Computed values

Within PBE+D3(BJ), As2Sb2SeTe5 [Pm] ((001) biaxial strain, ε = -0.5%) is found to have a maximum first-shell bond length around arsenic of 3.045 Å and a strain component in the direction normal to (001) of 0.569 %. InGaSe2 [P-3m1] was studied in PBE+D3(BJ), where its second-order elastic constant C13 equals 10.95 GPa, its second-order elastic constant C33 equals 36.20 GPa, its second-order elastic constant C44 equals 8.94 GPa and its Poisson's ratio (Hill) equals 0.261.